First-principles data

| crystal | symmetry | case | method | result |
|---|---|---|---|---|
| Al5Ni3 | P4/mmm, #123 | - | MACE-MPA-0 (machine-learned potential) | bulk modulus K 128 GPa |
| InGaAsSb | R3m | Sn substituting for Ga, 1 in 7 | PBEsol | cell parameter a 4.362 angstrom; c 21.28 angstrom; average distance from the dopant site to its 4 nearest neighbors 2.778 angstrom; volume change per atom 2.199 % |
| Ga6AsP2Sb3 | P31m, #157 | - | r2SCAN | computed band-gap energy 0.00 eV |
| CuPt-type In0.5Al0.5P | - | (11-20) slab, 4.0 Å film | HSE06@PBE | electron affinity 3.43 eV |